| Crystal | Symmetry | Method | Total energy with respect to the Pa$\bar{3}$ structure [meV atom⁻¹] |
|---|---|---|---|
| CO$_{2}$ | P4$_{2}$/mnm, #136 | HSE06+D3 | 6.61 |
| SiO$_{2}$ | I4$_{1}$/amd, #141 | RPA@r2SCAN | -307.0 |